First-principles data

1. LaCuO3 (R-3c), P substituting for Cu, 1 in 8: SevenNet-l3i5 (machine-learned potential) substitution energy -5.47 eV
2. Au$_{5}$Ag$_{5}$Al$_{2}$ (C2/m), point defect $\mathrm{Ni_{Al}}$, 1/6 substitution: DFT-HSE06 (remark: doubtful) substitution energy 1.12 eV